{"compound": "isolated system of one neutral helium atom and one neutral molybdenum atom", "system": "lowest state found, impact parameter b = 0, vs. Ecm", "method": "scalar-relativistic CCSD(T)", "remark": "not checked against measurements", "r_min at 1 eV [Å]": 1.829, "r_min at 3 eV [Å]": 1.489, "r_min at 10 eV [Å]": 1.162, "r_min at 30 eV [Å]": 0.901, "r_min at 100 eV [Å]": 0.637, "r_min at 300 eV [Å]": 0.4432}
{"compound": "amorphous In-Ga-Zn oxide (In:Ga:Zn = 2:1:1)", "system": "O atom (bonded to 3 In and 1 Zn; 3.09 Å from the defect) at interstitial H (charge -1; as H on metal; nearest metals In at 1.7 Å, Zn at 2.3 Å, Ga at 3.0 Å, In at 3.4 Å and In at 3.4 Å)", "method": "LAK on r²SCAN geometries", "remark": "such values missed their lab check; a learned potential made the glass; usually not the lowest form at this charge", "NQCC C_Q for ¹⁷O [MHz]": -2.28}